With HISS, we obtain for the tin–vacancy pair (VSi–SnSi) in elemental silicon (Si) (total spin moment of 1 μB in the +1 charge state and 2 μB in the 0 charge state) (remark: it has rearranged away from the named sites; the spin is unsure; such values missed their lab check) a vertical emission energy if radiative (electron capture at charge +1) of 1.02 eV, a vertical photoionization energy (electron release from charge 0) of 1.21 eV, a vertical emission energy if radiative (hole capture at charge 0) of 0.21 eV and a vertical photoionization energy (hole release from charge +1) of 0.40 eV.

With PBE0-D3(BJ), we obtain for the gas-phase reaction AlMe2(tBu) → AlMe2 + tBu a Al-C distance to the leaving ligand in the reactant of 1.984 Å, a total Wiberg-Mayer bond order to the leaving ligand of 0.74, a relaxed force constant of the bond that breaks of 203 N/m, a Bader charge on the leaving ligand in the reactant of -0.76 e and an electronic dissociation energy to unrelaxed fragments of 320 kJ/mol.

Calculations on the gas-phase dissociative ionization e⁻ + SiH2Ph → SiHPh⁺ + H + 2 e⁻ with ωB97M-V//ωB97X-D3(BJ) (remark: not checked against measurements) yield a thermochemical threshold energy at 0 K of 10.58 eV.

Calculations on the reaction [C2H3O2]* + Ru(dmpd)2 → dmpd* + [C2H3O2]Ru(dmpd) (Ru(dmpd)2 = bis(2,4-dimethylpentadienyl)ruthenium) at a full inhibitor layer of acetic acid (bound by AcOH + OH* → C2H3O2* + H2O; 3.4 per nm²), less one molecule per cell, on amorphous SiO₂ with 4.1 OH/nm² (1.45 nm² slab cell, gas phase at 10 Pa) with transition-state theory on ωB97M-V//r2SCAN+rVV10 (remark: not checked against measurements; a higher saddle may lie on the way; a lower path may exist; a spectator ligand has slipped on or left its metal; from a constrained structure, not a true saddle; one patch of a glass that a learned potential made; the slab has a lower form; with estimated vibrations) yield a log10 of the net rate per site in s⁻¹, ignoring competing reactions (150 °C) of -41.2, a log10 of the net rate per site in s⁻¹, ignoring competing reactions (250 °C) of -33.6 and a log10 of the net rate per site in s⁻¹, ignoring competing reactions (350 °C) of -28.4.

With rev-vdW-DF2, we obtain for an ordered monolayer of the sulfonic acid C6H6O3S (R-SO3H → RSO3* + H*, R = phenyl, H* on a surface anion) on pristine m-HfO₂(1̄11) (4.58 molecules/nm², 2 per cell) (remark: this kind of calculation missed its lab check) a monolayer thickness (from the uncoated surface's top atom to the molecules', not counting H) of 6.1 Å.

Calculations on the reaction [C6H17N2Si]* + CoCp2 → C5H5* + [C6H17N2Si]Co(C5H5)* (CoCp2 = bis(cyclopentadienyl)cobalt) at a full inhibitor layer of bis(dimethylamino)dimethylsilane (bound by SiMe2(NMe2)2 → SiC6H17N2* + ½ H2; 0.7 per nm²) on bare Co(0001) (1.47 nm² cell, gas at 10 Pa) with transition-state theory on r2SCAN+rVV10 (remark: not checked against measurements; the product can fall back, so it assumes a further step that takes 1 s; with estimated vibrations) yield a log10 of the net rate per site in s⁻¹, ignoring competing reactions (150 °C) of -5.3, a log10 of the net rate per site in s⁻¹, ignoring competing reactions (250 °C) of -6.8 and a log10 of the net rate per site in s⁻¹, ignoring competing reactions (350 °C) of -7.8.

With optB88-vdW//rev-vdW-DF2, we obtain for the reaction Ta((CH3)3CNH)(NH3)* → Ta((CH3)3CNH)(NH2)* + H* on N-terminated ε-TaN(10-11) (remark: this method puts whole depositions too far uphill) a reaction energy (each species adsorbed separately) of -1.52 eV.

With ωB97X-D3(BJ), we obtain for gaseous CoH2Cl⁺ (quartet, rearranged, cation of: chlorodihydridocobalt) a harmonic wavenumber (mode 1 of 6 in ascending order) of 81 cm-1, a harmonic wavenumber (mode 2 of 6 in ascending order) of 194 cm-1, a harmonic wavenumber (mode 3 of 6 in ascending order) of 496 cm-1, a harmonic wavenumber (mode 4 of 6 in ascending order) of 747 cm-1, a harmonic wavenumber (mode 5 of 6 in ascending order) of 1086 cm-1 and a harmonic wavenumber (mode 6 of 6 in ascending order) of 3937 cm-1.

With HSE06 on r2SCAN geometries, we obtain for an O atom (bonded to 2 In, 1 Ga and 1 Zn; 3.67 Å from the defect) at interstitial H (charge -1; as H on metal; nearest metals Ga at 1.7 Å, Zn at 2.0 Å, Zn at 2.4 Å, Zn at 2.8 Å and Zn at 3.2 Å) in amorphous In-Ga-Zn oxide (In:Ga:Zn = 2:1:3) (remark: such values missed their lab check; a learned potential made the glass; usually not the lowest form at this charge) a quadrupole coupling C_Q of ¹⁷O of 2.68 MHz.

With GGA-PBEsol, we obtain for AlCuY in #189 (DFT-r2SCAN optimised crystal structure) a mean Fermi velocity of 4.05 ×10⁵ m/s.

With r²SCAN, we obtain for an interstitial cobalt atom (Coᵢ) in dicopper oxide (Cu₂O) in #224 a Bader charge of the Co atom (defect charge +1) of 0.49 e.

Calculations on gaseous XeF2 (name: xenon difluoride) with binary-encounter-Bethe (BEB) theory on Hartree-Fock orbitals with an ωB97M-V threshold (remark: not checked against measurements) yield a peak total electron-impact ionization cross section of 6.10 Å² and an electron energy at the peak of the ionization cross section of 95 eV.